Computed values

compound & case & functional & remark & length of the shortest tantalum–nitrogen bond [Å] & max. Ta-N bond distance [Å] & adsorbate–surface Ta–O bond length [Å] & vertical distance above the highest heavy atom of the adsorbate-free surface [Å] \\
\hline
anatase TiO$_2$(001) hydroxylated to 4.7 terminal OH groups/nm² & Ta atom (in C8H24N4Ta; bonded to 4 N, and to O of the surface) of the adsorbed product of the step O-H* + Ta(NMe2)5 → O-Ta(NMe2)4* + HNMe2, areal coverage of 0.78 per square nanometer & r²SCAN+rVV10 & the real surface's full reconstruction is left out; the product may have lower forms & 1.94 & 2.06 & 2.10 & 2.2 \\